First-principles data

| Formula | Case | Theory | Remark | IE of occupied level 18, numbered from the top with degenerate levels merged [eV] | IE of occupied level 19, numbered from the top with degenerate levels merged [eV] | IE of occupied level 20, numbered from the top with degenerate levels merged [eV] | IE of occupied level 21, numbered from the top with degenerate levels merged [eV] | IE of occupied level 22, numbered from the top with degenerate levels merged [eV] |
|---|---|---|---|---|---|---|---|---|
| gaseous Ge(Me-amd)2 | name: bis(N,N'-dimethylacetamidinato)germanium | G0W0@ωB97X-D3(BJ)//ωB97X-D3(BJ) | not checked against measurements | 20.9 | 22.7 | 23.5 | 26.2 | 28.8 |